Simulation summary

MACE-MPA-0 (machine-learned potential) predicts that ordered Hf₀.₅Zr₀.₅N in Fdd2 has a heat of formation of -1.74 eV atom⁻¹.
DFT (PBE) gives PbSi₂ in I4̄m2 a ρ of 5.439 g/cm^3, a mean NN distance of 2.557 Å, a lattice parameter a of 4.207 Å, a c-axis length of 18.17 Å and an average distance from the Pb site to its 4 nearest neighbors of 2.668 Å.